{"compound": "Ti3Ag", "space_group": "P4/mmm, no. 123", "method": "rMS-RPBEl", "density of states within about 0.2 eV of the Fermi level [states/eV per atom]": 1.025, "mean Fermi velocity [10⁵ m/s]": 1.928}
{"compound": "Ta3Au2", "space_group": "I4/mmm, no. 139", "method": "PET-OMat-S (machine-learned potential)", "volume [Å³/atom]": 17.9}
{"compound": "CsNa2LaCl6", "space_group": "R3", "method": "PET-OMAD-S (machine-learned potential)", "formation energy [eV/atom]": -1.98}
{"compound": "LaCuS2", "space_group": "P3m1, no. 156", "system": "sheared by +2.25% between the [0001] and [1-100] axes", "method": "DFT (r2SCAN)", "lowest optical phonon at the zone centre (negative if imaginary) [cm⁻¹]": 50.32}
{"compound": "ordered In0.8Ga0.2As0.2P0.8", "space_group": "R3m, no. 160", "method": "DFT (PBEsol)", "formation energy [eV/atom]": -0.22}
{"compound": "La2OSe2", "space_group": "Ibam, no. 72", "method": "DFT (PBEsol)", "transverse speed of sound in a polycrystal [km/s]": 2.131, "elastic Debye temperature [K]": 248.4}
{"compound": "SnSi7C8", "space_group": "F-43m", "method": "DFT-LDA", "electron effective mass [m_e]": 0.37}
{"compound": "CsZn2BO3Cl2", "space_group": "R32, no. 155", "method": "hybrid DFT (HSE06)", "lattice constant a [Å]": 4.999, "lattice constant c [Å]": 29.19, "density [g/cm³]": 3.102, "mean distance to the nearest neighbour [Å]": 1.935, "shortest distance from Cs to its first shell of neighbours [Å]": 3.447, "longest distance from Cs to its first shell of neighbours [Å]": 3.447}
{"compound": "ScZrRu2", "space_group": "Fm-3m, no. 225", "method": "hybrid DFT (HSE06)", "calculated band gap [eV]": 0.00}
{"compound": "AlYO3", "space_group": "P2_1/m, no. 11", "observed": "AlYO3 (perovskite, Pnma): formation enthalpy = -1813.4 kJ/mol, or -3.7589 eV/atom (298 K)", "method": "MACE-MPA-0 (machine-learned potential)", "formation energy [eV/atom]": -2.97}
{"compound": "KSnAs", "space_group": "R3m, no. 160", "method": "RPA@r²SCAN", "formation energy [eV/atom]": -0.46}
{"compound": "Pt3Pd3Ag3CdIn2", "space_group": "Cmm2, no. 35", "method": "hybrid DFT (HSE06)", "density of states within about 0.4 eV of the Fermi level [states/eV per atom]": 0.227}